alpha-cristobalite SiO₂ by SevenNet-0 (machine-learned potential) → relative energy vs. the Fd3̄m polymorph -11.16 meV per atom
monoclinic PbSnO₃ in C2/m, no. 12 by LDA (remark: doubtful: it includes the strain energy of another functional's geometry) → relative energy vs. the Fd3̄m polymorph -85.35 meV per atom
fluorite-type SnO₂ by HSE12s (remark: doubtful: it includes the strain energy of another functional's geometry) → relative energy vs. the Fd3̄m polymorph 54.53 meV per atom
tetragonal perovskite NaTaO₃ by r2SCAN (remark: doubtful: it includes the strain energy of another functional's geometry) → relative energy vs. the Fd3̄m polymorph -101.7 meV per atom